Simulation summary

| compound | symmetry | functional | remark | ΔH_mix relative to PbO (P4/nmm) and BaO (P4/nmm) [meV per atom] |
|---|---|---|---|---|
| Ba3Pb5O8 | I4mm, #107 | r2SCAN+D3(BJ) | doubtful: the cell and its end members may not have kept one structure | -5.262 |